{"compound": "RuRhAl2", "system": "(110) film, about 10 Å thick", "method": "PW91", "work function Φ [eV]": 4.76}
{"compound": "LiAg2Cd", "space_group": "Fm-3m", "system": "(110) surface plane, 4.6 Å slab", "method": "r²SCAN", "remark": "doubtful", "electronic DOS in a window of about ±0.2 eV centered on the Fermi energy [states/eV per atom]": 0.351}